DFT results

formula	space group	system	theory	remark	result
zinc-blende InP	F-43m	F on P's site, charge +2, F relaxed off the site, no free-carrier scattering, 1e20 defects/cm³	r2SCAN + T-matrix and Boltzmann transport	this method missed its lab check on dopants that give free carriers; the defect's scattering is probably a little low; rough, as a distortion around the defect is nearly unstable	lattice thermal conductivity at 200 K 17.5 W/(m K); lattice thermal conductivity at 400 K 11.2 W/(m K); lattice thermal conductivity at 600 K 8.39 W/(m K)
single Cu-for-Si substitution in the terminating Si plane of NiSi2(111)	-	-	rev-vdW-DF2	-	height of Cu above the clean surface's top atoms -0.27 Å; displacement of Cu from the lattice site 0.27 Å; distance from Cu to the nearest Ni 2.39 Å; distance from Cu to the nearest Si 2.45 Å; Bader charge of Cu 0.00 e; largest displacement of a host atom 0.13 Å
the aqueous cleavage of the Si-O bond of Si(OSiH3)2Cl-OSiH3 (a cluster model of SiO2) by F⁻	-	3 further explicit waters, etchant at 1 mol/L, associative path	r2SCAN-D4/SMD//B3LYP-D4	this method missed its lab check; the change with temperature is unreliable; a lower path may exist	log10 of the Eyring rate per bond in s⁻¹ (80 °C, 1 mol/L of etchant) -1.1
interstitial oxygen in amorphous indium gallium zinc oxide (In:Ga:Zn = 2:1:1)	-	at a site where it rests at charge 0 as a peroxide ion, with O bonded to Zn at 2.06 Å, In at 2.18 Å, In at 2.40 Å, and O bonded to In at 2.16 Å, In at 2.19 Å, Zn at 2.28 Å	HSE	a learned potential made the glass; not checked against measurements, and a related check on crystals missed; the RPA puts such levels lower in energy; one site in one model	transition level below conduction band (0/-2) 0.80 eV
wurtzite GaN with Ca on 8.33% of the cation sites and Ti on 8.33% of the cation sites	-	stress-free, one quasi-random Ga40Ca4Ti4N48 cell	DFT-LDA	not checked against measurements	static permittivity perpendicular to c (at fixed strain) 10.99; static permittivity along c (at fixed strain) 13.39
gas-phase reaction SeHPh → Se + C6H6	-	-	ωB97M(2)//PBE0-D3(BJ)	not checked against measurements	reaction enthalpy at 298 K 158.7 kJ/mol
HfO2	Pca21	interstitial C	HSE	a lower state may be missing; the host's gap may be too narrow; this method missed its lab check	transition level above valence band (+4/+2) 2.63 eV; transition level below conduction band (+4/+2) 3.44 eV
one Co atom on free-standing monolayer 1H-WS2 with one S vacancy in the upper face	-	-	RPBE on r2SCAN+rVV10 geometries	the same calculation in r2SCAN+rVV10 missed its lab check	binding energy (at its deepest site, against the free atom, positive if bound) 3.06 eV; energy relative to the free atom (at the transition state for passing through) 1.14 eV; energy relative to an adatom on the pristine sheet (at its deepest site) -1.36 eV; energy relative to an adatom on the pristine sheet (at the transition state for passing through) 2.85 eV
clean a-InGaZnO4 surface	-	etch step COF2(g) → COF (on 1 Ga and 1 O) + F (on 2 Zn) (COF2 breaking its C-F bond), 1.16 nm² cell	rev-vdW-DF2//r2SCAN+rVV10	not checked against measurements; a higher saddle may lie on the way; one patch of a glass that a learned potential made; the path starts from an adduct; the saddle covers only a later part of the step	activation barrier (from the adsorbed state) 0.26 eV; transition-state energy (relative to the separated reactants) -0.75 eV; overall barrier (largest rise from any state to a later one) 0.26 eV
gaseous V(SMe)4	-	-	PBE0-D3(BJ)	-	dipole moment 0.01 D; HOMO energy -6.55 eV; calculated HOMO-LUMO gap 3.86 eV; zero-point energy 410.8 kJ/mol; standard entropy at 298 K 546 J/(mol K); harmonic wavenumber of the strongest infrared band 464 cm-1
metal-insulator-metal structure with Pt(111) electrodes and an amorphous HfO2 dielectric	-	model's only Hf atom bonded to five O in the amorphous HfO2 in a stack	PBEsol on r2SCAN geometries	atoms' shifts narrowly missed their lab check; one small model of the interface; the stack has a lower, rebuilt form; the shift's zero is unsure by a few tenths of an eV; the frozen core made Hf's shifts 21% too large in test molecules	initial-state Hf 4f binding-energy shift (relative to the mean line 3 to 5.5 Å from the metal in the amorphous HfO2) -0.10 eV
Al2O3-covered 4H-SiC(0001)	-	C atom (bonded to 1 H at 1.09 Å and 3 Si at 1.86 to 1.88 Å; 0.9 Å into the 4H-SiC from the interface at the C face (000-1) of 4H-SiC) in a stack	PBEsol ΔSCF on HSE06 geometries	atoms' shifts narrowly missed their lab check; one small model of the interface	core-level C 1s binding-energy shift (relative to the mean line inside the 4H-SiC) 0.32 eV; initial-state part of the C 1s shift (relative to the mean line inside the 4H-SiC) -0.01 eV; final-state (screening) part of the C 1s shift (relative to the mean line inside the 4H-SiC) 0.33 eV